compound & space group & theory & computed E$_g$ (direct) [eV] \\
\hline
CsAlS$_2$ (cesium aluminum sulfide) & #15 & evGW@r2SCAN & 6.068 \\